Computed values

Q: What does r2SCAN give for 3C-CSi (F-43m)?
A: The calculated smallest direct gap is 5.075 eV.
Measurements on it find a smallest direct gap of 6.0 eV (3C, 298 K).